Compound & Case & Functional & Remark & Reaction threshold energy from thermochemistry at 0 K [eV] \\
\hline
gas-phase DEA channel InCl2(OCH2CF3) + e⁻ → InCl2 + OCH2CF3⁻ & - & B2GP-PLYP-D3(BJ)//ωB97X-D3(BJ) & not checked against measurements & 0.66 \\
gas-phase dissociative electron attachment e⁻ + LuMe → Lu + CH3⁻ & - & CCSD(T)//ωB97X-D3(BJ) & not checked against measurements; an atom's spin-orbit lowering may be too small & 3.10 \\
gas-phase dissociative ionization e⁻ + SnF4(PMe3) → SnF4⁺ + PMe3 + 2 e⁻ & - & B2GP-PLYP-D3(BJ)//ωB97X-D3(BJ) & not checked against measurements & 15.74 \\
gas-phase dissociative ionization e⁻ + Nb(O)Me → NbMe⁺ + O + 2 e⁻ & - & CCSD(T)//ωB97X-D3(BJ) & not checked against measurements; some of this molecule's thresholds have a large triples correction & 14.45 \\
gas-phase dissociative electron attachment e⁻ + GeMeI3 → GeI3 + CH3⁻ & - & ωB97M-V//ωB97X-D3(BJ) & not checked against measurements & 2.93 \\
dissociative electron attachment to gas-phase MnH(CO)4 yielding H⁻ and Mn(CO)4 & - & B2GP-PLYP-D3(BJ)//ωB97X-D3(BJ) & not checked against measurements; a ground state's spin is unsure; spin-contaminated & 2.51 \\
Br-atom loss on electron ionization of gaseous GaHBr2 (products: GaHBr⁺ + Br + 2 e⁻) & - & r2SCAN-D4//ωB97X-D3(BJ) & not checked against measurements & 11.24 \\
the gas-phase ion-pair formation e⁻ + In(vinyl)2 → In(vinyl)⁺ + C2H3⁻ + e⁻ & - & B2GP-PLYP-D3(BJ)//ωB97X-D3(BJ) & not checked against measurements & 8.23 \\
the gas-phase dissociative ionization e⁻ + BiH3 → BiH2 + H⁺ + 2 e⁻ & - & B2GP-PLYP-D3(BJ)//ωB97X-D3(BJ) & not checked against measurements & 15.96 \\
dissociative electron attachment to gas-phase SiHCl2I yielding Cl⁻ and SiHClI & - & PBE0-D3(BJ)//ωB97X-D3(BJ) & not checked against measurements & 0.96 \\
F-loss channel forming SF2Cl⁻ in DEA to gaseous SF3Cl & - & r2SCAN-D4//ωB97X-D3(BJ) & not checked against measurements & 0.46 \\
the gas-phase dissociative electron attachment e⁻ + InH2(NiPr2) → InH2 + NiPr2⁻ & - & B2GP-PLYP-D3(BJ)//ωB97X-D3(BJ) & not checked against measurements & 2.04 \\
the gas-phase dissociative electron attachment e⁻ + SiMe3F → SiMe3 + F⁻ & - & CCSD(T)//ωB97X-D3(BJ) & not checked against measurements & 3.55 \\
gas-phase electron-impact dissociative ionization SnF2(NH2)2 + e⁻ → F⁺ + SnF(NH2)2 + 2e⁻ & - & CCSD(T)//ωB97X-D3(BJ) & not checked against measurements & 22.31 \\
gas-phase ion-pair formation e⁻ + CH3CO → CH2=C=O⁺ + H⁻ + e⁻ & parent molecule: acetyl radical & r2SCAN-D4//ωB97X-D3(BJ) & not checked against measurements & 10.56 \\
gas-phase DEA channel ZrF2(OH)2 + e⁻ → ZrF2(OH) + OH⁻ & - & CCSD(T)//ωB97X-D3(BJ) & not checked against measurements & 3.76 \\
the gas-phase dissociative electron attachment e⁻ + Cu(OEt) → Cu⁻ + OEt & - & CCSD(T)//ωB97X-D3(BJ) & not checked against measurements; a structure keeps a stray imaginary mode & 1.50 \\
gas-phase ion-pair formation e⁻ + SiH3(NEt2) → SiH2(NEt2)⁺ + H⁻ + e⁻ & - & PBE0-D3(BJ)//ωB97X-D3(BJ) & not checked against measurements & 9.19 \\
dissociative electron attachment to gas-phase AuBr3 yielding Br⁻ and AuBr2 & - & CCSD(T)//ωB97X-D3(BJ) & not checked against measurements & -2.33 \\
gas-phase dissociative ionization e⁻ + Si(OH)2(OMe)2 → Si(OH)2(OMe) + OCH3⁺ (rearranged) + 2 e⁻ & - & CCSD(T)//ωB97X-D3(BJ) & not checked against measurements & 12.55 \\
the gas-phase dissociative ionization e⁻ + ZrCp(OH)2 → ZrCp(OH) + OH⁺ + 2 e⁻ & - & B2GP-PLYP-D3(BJ)//ωB97X-D3(BJ) & not checked against measurements & 18.41 \\
gas-phase dissociative electron attachment e⁻ + Hf(OMe)3 → Hf(OMe)2 + OCH3⁻ & - & CCSD(T)//ωB97X-D3(BJ) & not checked against measurements & 3.27 \\
the gas-phase dissociative electron attachment e⁻ + CI4 → CI3 + I⁻ & - & r2SCAN-D4//ωB97X-D3(BJ) & not checked against measurements & -1.68 \\
the gas-phase dissociative electron attachment e⁻ + NbCl5(CO) → NbCl5⁻ + CO & - & PBE0-D3(BJ)//ωB97X-D3(BJ) & not checked against measurements & -2.77 \\
e + Co(CO)2 → CO + Co(CO)+ + 2e (dissociative ionization, gas phase) & - & r2SCAN-D4//ωB97X-D3(BJ) & not checked against measurements & 9.32 \\
gas-phase ion-pair formation e⁻ + Ir(chd) → Ir⁻ + chd⁺ + e⁻ & chd: 1,3-cyclohexadiene & B2GP-PLYP-D3(BJ)//ωB97X-D3(BJ) & not checked against measurements & 9.08 \\
the gas-phase dissociative ionization e⁻ + GaMe(hfac) → GaMe + hfac⁺ (rearranged) + 2 e⁻ & hfac: hexafluoroacetylacetonato & r2SCAN-D4//ωB97X-D3(BJ) & not checked against measurements & 13.58 \\
gas-phase dissociative ionization e⁻ + SiBr(NMe2) → Si(NMe2)⁺ + Br + 2 e⁻ & - & B2GP-PLYP-D3(BJ)//ωB97X-D3(BJ) & not checked against measurements & 10.12 \\
the gas-phase dissociative ionization e⁻ + TaClBr → TaCl⁺ + Br + 2 e⁻ & - & B2GP-PLYP-D3(BJ)//ωB97X-D3(BJ) & not checked against measurements; a ground state's spin is unsure & 11.94 \\
gas-phase dissociative electron attachment e⁻ + BEt2Cl → BEtCl⁻ + C2H5 & - & ωB97M-V//ωB97X-D3(BJ) & not checked against measurements & 3.64 \\
formation of C3H5⁻ (allyl anion) and neutral Al by DEA to gaseous Al(allyl) & - & r2SCAN-D4//ωB97X-D3(BJ) & not checked against measurements & 2.22 \\
dissociative electron capture by gaseous Fe(CO)4(NH3) to form the Fe(CO)3(NH3)⁻ anion and neutral CO & - & r2SCAN-D4//ωB97X-D3(BJ) & not checked against measurements; the double hybrid and the other functionals disagree & 0.47 \\